First-principles data

Ge2SbGaTe5 in P3m1, #156, In_Ge defect (site 1 of 2), 25% In-doped by rev-vdW-DF2 -> density of electronic states g(E) within roughly 0.4 eV on either side of the Fermi level 0.319 states/eV per atom
Mo2NbS3Se3 in P3m1, #156, S_Mo^0 defect (site 1 of 2), 36-atom simulation cell by DFT-LDA (remark: doubtful) -> density of electronic states g(E) within roughly 0.4 eV on either side of the Fermi level 0.390 states/eV per atom
yttrium hexaboride (YB6) in Pm-3m, #221, La_Y defect, substituted fraction x = 1/4 by DFT (PBEsol) -> density of electronic states g(E) within roughly 0.4 eV on either side of the Fermi level 0.121 states/eV per atom
CuAl2-type NiTa2, Mn_Ni defect, substituted fraction x = 1/8 by DFT (PBE) -> density of electronic states g(E) within roughly 0.4 eV on either side of the Fermi level 0.923 states/eV per atom
B11 AuTi in P4/nmm, #129 by r2SCAN meta-GGA -> density of electronic states g(E) within roughly 0.4 eV on either side of the Fermi level 0.545 states/eV per atom
Mg2PtAg in P4/mmm by DFT (PBEsol) -> density of electronic states g(E) within roughly 0.4 eV on either side of the Fermi level 0.317 states/eV per atom
Ni3Co4Fe in P-4m2, #115 by DFT (PBEsol) -> density of electronic states g(E) within roughly 0.4 eV on either side of the Fermi level 0.988 states/eV per atom, spin polarization P close to the Fermi level -58.56 %, largest on-site spin moment 2.681 Bohr magnetons
NbTaC2 in P4/mmm, #123, B_C defect (next to 4 Nb and 2 Ta), substituted fraction x = 1/16 by DFT (PBEsol) -> density of electronic states g(E) within roughly 0.4 eV on either side of the Fermi level 0.343 states/eV per atom
AlHf3N in Cmcm, #63 by DFT (PBE) -> density of electronic states g(E) within roughly 0.4 eV on either side of the Fermi level 0.481 states/eV per atom
Si5CGe4 in I-4m2 by GFN1-xTB (tight binding) -> density of electronic states g(E) within roughly 0.4 eV on either side of the Fermi level 0.060 states/eV per atom, Hill shear modulus 45.94 GPa, Hill Young's modulus E_H 118.7 GPa, second-order elastic constant C11 169.6 GPa, second-order elastic constant C12 48.15 GPa, second-order elastic constant C13 69.81 GPa
B4N3As in P3m1, #156, C_N defect (site 2 of 3), 16.7% C-doped by GFN1-xTB (tight binding) -> density of electronic states g(E) within roughly 0.4 eV on either side of the Fermi level 0.041 states/eV per atom
A15 Nb3Sn in Pm-3n, As substituting for Sn, 25% As by DFT-LDA (remark: doubtful) -> density of electronic states g(E) within roughly 0.4 eV on either side of the Fermi level 0.904 states/eV per atom